{"compound": "Fe-Mo compound FeMo", "space_group": "Pm-3m", "method": "DFT-LDA", "remark": "doubtful: it includes the strain energy of another functional's geometry", "energy of mixing from Mo and Fe in the Im-3m structure [meV/atom]": 71.93}